Formula	System	Theory	Remark	E<sub>a</sub>,diff [eV]
one helium atom introduced into the amorphous WSi<sub>2</sub> structure	one simulation cell, top saddle of the lowest-energy percolating diffusion path, with W at 2.05 Å, Si at 2.21 Å and Si at 2.36 Å, ZPE neglected	PBEsol on rescaled r2SCAN geometries	not checked against measurements; a most stable site has a host atom moved to another place, and a lower one may have been missed; for H in metallic glasses such barriers are mostly above the measured ones; a learned potential made the glass	2.48